Calculated properties

crystal  symmetry  theory  average nearest-neighbor distance for arsenic atoms [Å]
barium indium arsenide Ba3In2As4  C2/m  r2SCAN meta-GGA  2.681